MoV$_2$ [Fd$\bar{3}$m, no. 227] by PET-OMAD-S (machine-learned potential) => volume 13.8 Å³ per atom
AlHfNi$_6$ [P$\bar{6}$m2, no. 187] by DFT (r2SCAN) => volume 11.8 Å³ per atom
K$_2$MgSTe$_2$Zn [Cm, no. 8] by PET-OMat-S (machine-learned potential) => volume 31.9 Å³ per atom
GaAl2BP4 [Pmm2] by r²SCAN+rVV10 => volume 17.9 Å³ per atom
Ca2AsSb2 [Immm] by DFT (PBEsol) => volume 26.3 Å³ per atom
As$_2$Lu$_6$PSb$_3$ [C2/m, no. 12] by HSE12 => volume 25.3 Å³ per atom
MgO$_8$S$_2$Sr [R$\bar{3}$, no. 148], biaxial ε$_∥$ = -1.5%, (0001) plane by vdW-DF3-opt1 => volume 11.3 Å³ per atom
Al$_2$Ti$_3$W [P4/mmm, no. 123] by DFT (PBEsol) => volume 15.8 Å³ per atom
HfRu$_3$Sc$_2$ [P4/mmm, no. 123] by DFT (PBEsol) => volume 16.1 Å³ per atom
AgGaHg$_2$ [R3m, no. 160] by SOGGA => volume 19.3 Å³ per atom
YNiC2 [Amm2] by hybrid DFT (HSE06) => volume 12.0 Å³ per atom
GaAlSb2 [Pmc21] by MS1 => volume 29.5 Å³ per atom
Al$_3$Ru$_2$Zn [Cmmm, no. 65] by r²SCAN+SOC => volume 13.5 Å³ per atom
AlCo$_2$Si$_2$ [P$\bar{3}$m1, no. 164] by DFT (r2SCAN) => volume 12.0 Å³ per atom
AlNi$_2$Pd [P4/mmm, no. 123], under 7.5 GPa by EAM (force field) => volume 12.7 Å³ per atom
ordered Ge$_{0.5}$Sn$_{0.5}$Pb$_2$C$_2$ [I$\bar{4}$, no. 82] by DFT (r2SCAN) => volume 20.2 Å³ per atom
Ca$_2$SrZn [P4/mmm, no. 123] by r²SCAN+rVV10 => volume 35.6 Å³ per atom
CdH$_6$MgSr [P312, no. 149] by PET-OMat-S+D3(BJ) (machine-learned potential) => volume 13.2 Å³ per atom
CTi$_2$ [P$\bar{3}$m1, no. 164] by hybrid DFT (HSE06) => volume 13.1 Å³ per atom
TiCu3 [Fm-3m] by HSE12s => volume 13.0 Å³ per atom
Sr3Al2As4 [C2/c] by MACE-MPA-0 (machine-learned potential) => volume 27.2 Å³ per atom
CdCu$_2$SSe$_3$Si [Cm, no. 8], +1.6% uniaxial deformation along [100] by DFT (PBEsol) => volume 21.1 Å³ per atom
O$_6$ScV$_3$ [R3, no. 146] by DFT (PBEsol) => volume 10.2 Å³ per atom
Au$_4$Ba$_2$GaIn$_2$Zn [C222, no. 21], biaxial ε$_∥$ = +2%, (001) plane by DFT (r2SCAN) => volume 24.9 Å³ per atom